| compound | symmetry | system | theory | remark | result | experiment |
|---|---|---|---|---|---|---|
| Mg$_3$MoO$_6$ | R3 | - | r2SCAN | - | hole polaron coupling constant α 3.9; Fröhlich α for electrons 3.9 | - |
| K$_2$O$_2$ | Cmce | at 300 K | r2SCAN | - | upper cut-off frequency enclosing 50% of the integrated spectral thermal conductivity κ(ω) 56 cm^-1; upper cut-off frequency enclosing 90% of the integrated spectral thermal conductivity κ(ω) 153 cm^-1 | - |
| Ba$_3$Ga$_2$Al$_3$ | P6$_3$/mmc | - | r2SCAN | - | plasma frequency along the a axis 2.8 eV; c-axis plasma frequency 2.5 eV | - |
| B19 WIr | - | - | r2SCAN | - | Eliashberg coupling constant λ 0.50; percentage of the electron-phonon coupling constant λ from the three lowest branches 32 %; superconducting transition temperature 1.4 K; anisotropic superconducting transition temperature 1.9 K; T$_c$^McMillan 1.5 K; Allen–Dynes T$_c$ 1.5 K | - |
| MgZn$_3$O$_4$ | Cm | - | r2SCAN | - | frequency of the strongest IR mode 405 cm^-1; maximum IR mode intensity 1020 km/mol; summed IR intensity ΣI_IR 4015 km/mol; highest polar longitudinal optical phonon frequency 632 cm^-1 | - |
| Ba2YInSe5 | Cmc21 | - | r²SCAN+rVV10 | - | root-mean-square displacement of Ba along one axis at 298 K 0.108 Å; root-mean-square displacement of Y along one axis at 298 K 0.098 Å; root-mean-square displacement of In along one axis at 298 K 0.116 Å; root-mean-square displacement of Se along one axis at 298 K 0.106 Å | - |
| CaPtP | Pmc21 | holes | HSE06 with spin–orbit coupling | - | S at carrier concentration 1e+18 cm⁻³ and T = 900 K -26 uV/K; S at carrier concentration 1e+19 cm⁻³ and T = 900 K -17 uV/K; S at carrier concentration 1e+20 cm⁻³ and T = 900 K 58 uV/K; S at carrier concentration 1e+21 cm⁻³ and T = 900 K 59 uV/K | - |
| NASICON-type RbSn$_2$(PO$_4$)$_3$ | - | - | r2SCAN | - | frequency of the strongest IR mode 1051 cm^-1; maximum IR mode intensity 5854 km/mol; summed IR intensity ΣI_IR 14024 km/mol; highest polar longitudinal optical phonon frequency 1223 cm^-1 | - |
| MgScO(BO3) | Pnma | - | r2SCAN | - | root-mean-square displacement of Mg along one axis at 298 K 0.075 Å; root-mean-square displacement of Sc along one axis at 298 K 0.068 Å; root-mean-square displacement of B along one axis at 298 K 0.069 Å; root-mean-square displacement of O along one axis at 298 K 0.079 Å | - |
| tetragonal YOF | P4/nmm | - | r2SCAN | - | optical dielectric constant 3.21; ionic dielectric constant ε$_{ion}$ 10.4; index of refraction (n) 1.79; double refraction 0.122; normal-incidence reflectivity from ε$_∞$ 0.080; electronic polarizability 4.05 Å³ per formula unit | refractive index = 1.728 (tetragonal, at 589 nm, middle principal value) |
| Bi$_3$In$_5$S$_{12}$ | C2/m | - | r2SCAN | - | mean Bi on-site force constant 99 N/m; mean In on-site force constant 116 N/m; mean S on-site force constant 103 N/m | - |
| Cs$_2$PtF$_6$ | P$\bar{3}$m1 | holes | HSE06 with spin–orbit coupling | The holes are so heavy that they may hop rather than move in bands, which the calculation assumes | (PF/τ)_max (300 K) 0.25 ×10¹⁰ W/(m K² s); (PF/τ)_max (600 K) 0.13 ×10¹⁰ W/(m K² s); (PF/τ)_max (900 K) 0.091 ×10¹⁰ W/(m K² s) | - |